First-principles data

r2SCAN+rVV10 gives the reaction 2 N(surface) + 3/2 O2(g) → 3 O(surface) + N2(g) on initially bare GaN(10-10), after replacing 2 N by 3 O at 4.1 places per nm² (surface area of 0.99 nm² per cell) (remark: not checked against measurements) a mean energy of reaction for building up this coverage from zero of -8.48 eV.
DFT-HSE06 gives Ti on Hf's site next to interstitial O in HfO2 (space group Pca21) (charge +1, spin 1/2, about C1 symmetry, nucleus: O with 1 Ti at 2.04 Å and 2 Hf at 2.04 to 2.17 Å, 2.43 Å from the atom with the most spin) (remark: this charge is never the stable one; the electron may be partly the host's own) a Fermi contact hyperfine coupling a_iso of ¹⁷O of -2.73 MHz, a ¹⁷O anisotropic HFCC A_aniso (A∥ = A_iso + 2A_aniso) of -4.91 MHz, a Voronoi spin population of the atom of 0.026 electrons, a s-orbital spin population in the atom's PAW sphere of 0.001 electrons and a p-orbital spin population in the atom's PAW sphere of 0.023 electrons.
DD-PBE0 on r2SCAN geometries gives an extra Rh atom in hydrogenated amorphous silicon nitride (SiN:H) with 20% H (charge 0, mean over cells) (remark: not checked against measurements; the glass is a bond-switching model; a lower path may be missing; the guest binds to a flaw of the glass in some cells) an Em for migration 10 Å away from the lowest-energy site of 2.07 eV.
optB88-vdW//rev-vdW-DF2 gives the loss of one H atom from adsorbed SiH2I2 to the Si/Ti-terminated Ti5Si3(0001) surface, leaving SiHI2* and H* (remark: the same calculation in rev-vdW-DF2 missed its lab check; the program warned about an electronic state; an adsorbate has partly split; the barrier may be too low, as DFT didn't follow the whole path; it probably has a faster way to split) a transition-state energy relative to the adsorbed reactant of 0.45 eV.
LAK on r2SCAN geometries predicts that an O atom (bonded to 1 In and 3 Ga; to 3 Ga without the defect; 2.79 Å from the defect) at an O vacancy holding one H (charge -1; as H on metal; the missing O was bonded to 2 In and 2 Ga; nearest metals In at 1.9 Å, Ga at 1.9 Å, Ga at 2.1 Å, In at 2.6 Å and Ga at 3.5 Å) in indium gallium oxide (amorphous, 2 In per 1 Ga) (remark: such values missed their lab check; a learned potential made the glass; metals trap two of the electrons, and in HSE06 such forms are almost never as stable as charge +1) has a C_Q(¹⁷O) of 2.46 MHz.
r2SCAN on r2SCAN+rVV10 geometries gives the reaction Si-O + H2O → Si-OH + H-O of one molecule with one Si-O bond in vitreous TiSi2O6 (at one 1.66 Å bond between the attacked Si (bonded to 4 O) and the leaving O (bonded to 1 Si and 1 Ti, bond angle 142°), selected for its low transition state) (remark: the same calculation in r2SCAN+rVV10 missed its lab check on reaction energies; a learned potential made the glass; other bonds change too; the search is unsure in glasses with a metal; counted from a lower form of the glass) a net reaction energy E_rxn (reference: molecule in vacuum and empty glass matrix, negative values favorable) of -0.53 eV.
LAK on r2SCAN geometries gives an H atom (neighbours In at 1.73 Å (which has 4 O); nearest O at 2.43 and 2.69 Å) at an O vacancy holding two H (charge 0; as two H on metals; the missing O was bonded to 3 In; nearest metals In at 1.9 Å, In at 2.1 Å, In at 2.3 Å, In at 3.1 Å and Ga at 3.4 Å) in a-InGaZnO (In:Ga:Zn = 2:1:1) (remark: such values missed their lab check, which had only other elements; a learned potential made the glass) a ²H QCC (C_Q) of 0.060 MHz and a quadrupolar asymmetry parameter ηQ of 0.05.
harmonic transition-state theory on RPBE//rev-vdW-DF2 gives CCCH2CH2CHO* dissociation to CCCH2CH2CO* + H* at the (100) surface of iridium a log10 of the forward rate constant in s⁻¹ at 200 °C of 13.0, a log10 of the forward rate constant in s⁻¹ at 300 °C of 13.1, a log10 of the forward rate constant in s⁻¹ at 400 °C of 13.1 and a log10 of the backward rate constant in site⁻¹ s⁻¹ at 300 °C and unit coverages of 5.8.
LDA on PBEsol geometries gives anti-site disordering in CoSi (cobalt monosilicide) (space group P2_13) (chemical long-range order 0.75 (1 ordered, 0 random), spin-polarized from a ferromagnetic start) a N(EF) of 0.56 states/(eV atom) and an E − E_perfect per atom of 0.257 eV/atom.
harmonic transition-state theory on optB88-vdW//rev-vdW-DF2 predicts that the reaction Ni(EtCp)2* → Ni(cyclo[C(CHCH3)CHCHCHCH])(EtCp)* + H* on Ni/Si-terminated NiSi(111) precovered with 7.8 Ni per nm² (in-plane cell area 1.54 nm²) (remark: the same calculation in rev-vdW-DF2 missed its lab check on clean surfaces' barriers; may be too fast, as any rise to the separated fragments isn't counted) has a log10 γ at 300 °C, γ = reaction probability per gas-surface collision of 0.0.
HSE06 on r2SCAN+rVV10 geometries gives a coherent, periodic (110) multilayer of perovskite-phase SrTiO3 and SrZrO3 (3 cation planes alternating with 1, P21 cell under zero external stress) (remark: not checked against measurements) a computed Eg of 3.8 eV.
ωB97X-D3(BJ) predicts that the gas-phase ligand exchange RhCl3 + Si(CH3)3(N(CH3)2) → Rh(N(CH3)2)Cl2 + SiCl(CH3)3 (remark: a ground state's spin is unsure) has a S(TS) − S(separated reactants) at 298 K and 1 bar on the singlet spin surface of -232.7 J/(mol K) and a ZPE contribution to ΔH‡ relative to the separated reactants on the singlet surface of 10.6 kJ/mol.
r2SCAN+rVV10 gives polar orthorhombic HfO2 (space group Pca2_1) with 3.12% of the cations replaced by Sc and 3.12% by V (fully relaxed Hf30ScVO64 supercell, one special quasi-random structure) (remark: not checked against measurements) a computed Eg (counting any defect levels) of 1.9 eV.
DD-PBE0 + transition-state theory with r2SCAN prefactors predicts that interstitial F in amorphous In-Ga-Zn oxide (In:Ga:Zn = 3:1:1) (mean over sites) (remark: a learned potential made the glass; not checked against measurements; a lower hop is often missed; one hop doesn't show how mobile it is) has a lg of the lowest-barrier F migration-hop rate in s⁻¹, charge -1, at 100 °C of 0.9, a lg of the lowest-barrier F migration-hop rate in s⁻¹, charge -1, at 250 °C of 4.4 and a lg of the lowest-barrier F migration-hop rate in s⁻¹, charge -1, at 400 °C of 6.3.
r2SCAN ΔSCF on r2SCAN+rVV10 geometries predicts that a Hf atom (bonded to H, 3 N and C, and to 2 Si of the surface) of intact adsorbed HfCp(NMe2)3 on bare C54-TiSi2(001) (coverage 0.64 per nm²) (remark: not checked against measurements; the thin slab distorts; the surface is metastable, as it has a lower form; partly dissociated, with a bond stretched by over 18%; at best metastable, as a reacted form is lower; less sure for a transition metal in a compound) has a core-level Hf 4f7/2 binding-energy shift (relative to Hf bonded to 3 N and 5 C in gaseous HfCp(NMe2)3, after adding the adsorbate-free surface's work function) of -1.42 eV, an initial-state part of the Hf 4f7/2 shift (relative to Hf bonded to 3 N and 5 C in gaseous HfCp(NMe2)3, after adding the adsorbate-free surface's work function) of 1.13 eV and a final-state (screening) part of the Hf 4f7/2 shift (relative to Hf bonded to 3 N and 5 C in gaseous HfCp(NMe2)3, after adding the adsorbate-free surface's work function) of -2.55 eV.
rev-vdW-DF2 gives IrCl(CO)3_ads + H_ads → Ir(CO)3_ads + HCl_ads on mixed Al/Ir-terminated IrAl(110) pre-covered with 7.8 H per nm² (in-plane cell area 1.02 nm²) (remark: this method missed its lab check on clean surfaces' barriers; a bond is so stretched that an adsorbate may be little more than its pieces; an adsorbed state may be short-lived; the layer rearranges into a higher form than its reference, and a lower one may exist) an activation barrier with respect to the separately adsorbed reactants of 1.25 eV.